We ran HSE06 on LuZnSn (space group P6₃/mmc) and found that its computed Eg is 0.00 eV.

When NaCdF₃ (space group R3c) is calculated with PBEsol, the median optical transition energy is 11.14 eV.

When BaSrSbCl (space group R3m) is calculated with HSE06, the compression modulus is 22 GPa.

We ran r²SCAN on CdSc₂SiO₆ (space group R3) (same cell size and shape as CdIn₂SiO₆) and found that its computed min. direct gap is 4.114 eV.

We ran vdW-DF2 on GeSnS2Te2 (space group P-3m1) (on the lattice of HfSnS2Te2) and found that its average DOS within approximately ±0.2 eV of the Fermi level is 0.645 states/eV per atom.

When CoIn2PbO6 (space group R3) is calculated with PBEsol, the formation enthalpy is -1.23 eV/atom.

We ran HSE06 on CsCuBr₃ (space group I4/mmm) (uniaxial [001] strain of +2.4%, laterally clamped) and found that its mean NN distance is 2.635 Å, its minimum first-shell coordination distance d_min of Br is 2.292 Å and its longest center-to-vertex distance in the Br coordination polyhedron is 2.350 Å.

We ran mTASK on AuInGeSe₂S₂ (space group C2) (+0.8% axial strain in the [100] direction) and found that its effective mass of electrons is 0.22 m_e.

We ran PET-OMat-S+D3(BJ) (machine-learned potential) on HfSn2S2Se4 (space group Cm) and found that its lowest zone-center optical phonon frequency (negative if imaginary) is 42.29 cm⁻¹.

We ran DD-RSH-CAM on CsRbBa₂P₂ (space group P4̄m2) and found that its computed Eg is 1.70 eV.

We ran PBEsol on Sr₂CdGeN (space group P2₁/m) and found that its θD from the mean sound velocity is 256.4 K.

We ran PBEsol on YTeS (space group Cm) and found that its θD from the mean sound velocity is 236.1 K.

We ran r2SCAN0 on Ca₄Mg₄Si₃Ge (space group I4mm) (biaxially strained by +0.5% in the (001) plane) and found that its computed min. direct gap is 1.248 eV.

When LiAgCu₄Ga₂S₈ (space group Amm2) (P = 15 GPa) is calculated with optPBE-vdW, the average DOS within approximately ±0.4 eV of the Fermi level is 0.533 states/eV per atom.

We ran HSE06 on ZrCrSb (space group Pnma) (uniaxial [010] strain of +1.6%, laterally clamped) and found that its computed Eg is 0.00 eV.

When Cu₃Co₄Ni₅ (space group Pmm2) (P = 20 GPa) is calculated with LDA, the average DOS within approximately ±0.4 eV of the Fermi level is 1.310 states/eV per atom, the spin polarization near the Fermi level is -55.93 % and the max. atomic spin moment ms is 1.602 μ_B.

We ran SevenNet-l3i5 (machine-learned potential) on Na₆PNbS₈ (space group P4̄m2) and found that its formation enthalpy is -0.98 eV/atom.

We ran LDA on CuCoSe₂ (space group P4̄m2) (same cell size and shape as MnCoSe₂) and found that its net magnetic moment μ is 0.55 μ_B/atom.

When GeClBr (space group C2/m) is calculated with r2SCAN+rVV10, the volume per atom is 28.8 A^3/atom.

When MgScNO (space group Pbcm) (P = 6 GPa) is calculated with TASK, the effective mass of electrons is 0.68 m_e.

We ran r²SCAN on Au4Ga3Sb3 (space group P3m1) and found that its unit-cell edge length a is 4.404 Å, its lattice parameter c is 13.16 Å, its ρ_calc is 10.23 g/cm3 and its mean NN distance is 2.699 Å.

We ran PET-OMat-S (machine-learned potential) on Cs₂Rb₂NiPdSe₄ (space group Pmm2) and found that its G_Hill is 10.62 GPa, its Young's modulus E in the Hill approximation is 28.10 GPa, its VRH Poisson's ratio is 0.322, its aggregate compressional wave velocity VP is 2.885 km s⁻¹, its transverse sound velocity vt of the polycrystalline aggregate is 1.477 km s⁻¹ and its θD from the mean sound velocity is 156.3 K.

We ran PET-OMat-S (machine-learned potential) on Ti₂NbPt₃ (space group Amm2) and found that its lowest zone-center optical phonon frequency (negative if imaginary) is -45.62 cm⁻¹.

We ran HISS on Ag₂S₃ (space group R3̄m) and found that its average DOS within approximately ±0.2 eV of the Fermi level is 0.302 states/eV per atom.